Simulation summary

Crystal	Symmetry	Theory	Result
LiAcSb2	P4/nmm	r²SCAN	formation energy -1.05 eV/atom
BeO	P63/mmc	GGA-PBE	net magnetic moment 0.00 μB/atom